rhombohedral Ca2Cu2I (space group R-3m) / r2SCAN meta-GGA / formation energy per atom -0.65 eV per atom
rhombohedral Tl3TaTeS3 (space group R3m) / r2SCAN+rVV10 / formation energy per atom -0.68 eV per atom